Compound & Symmetry & Functional & C$_{13}$ [GPa] & C$_{33}$ [GPa] & C$_{44}$ [GPa] & ν (Hill average) & Longitudinal sound velocity v$_l$ (polycrystalline) [km s⁻¹] & Transverse sound velocity v$_t$ of the polycrystalline aggregate [km s⁻¹] \\
\hline
BeZn$_4$S$_5$ & I$\bar{4}$m2, No. 119 & BEEF-vdW & 57.09 & 107.8 & 48.90 & 0.281 & 5.740 & 3.167 \\
LiIrSe2 & P-3m1 & DFT-PBEsol & 36.99 & 67.43 & 33.37 & 0.248 & 3.801 & 2.200 \\